Calculated properties

H/Si(110) surface, H-covered everywhere but the reaction site, reaction Cl* + H* → HCl(g) (recombinative desorption) at two top atoms that surface each other across a trough (Si-Cl and Si-H), 1.25 nm² cell / r2SCAN+rVV10 (remark: this method missed its lab check on barriers) / energy barrier: 2.96 eV / reverse activation barrier measured from the adsorbed final state: 0.07 eV / Ea,overall incl. desorption (largest energy increase from any state to a later one): 3.12 eV
am-SiO2 with a surface OH concentration of 4.1 per nm², Cl atom (in Cl4Si2; bonded to Si; one of 4 alike) of the adsorbed product of the step O-H* + O-Si(SiCl3)Cl2* → (O)2Si(SiCl3)Cl* + HCl (earlier: Si2Cl6 binds at O-H and loses Cl as HCl; SiCl3 = trichlorosilyl), coverage 0.69 per nm² / HSE06 ΔSCF on r2SCAN+rVV10 geometries (remark: not checked against measurements; one small patch, and a learned potential made the glass; the surface is metastable, as it has a lower form; the product may have lower forms) / Cl 2p3/2 core-level shift (CLS) from the line of Cl bound to Si in gas-phase Si2Cl6: -0.71 eV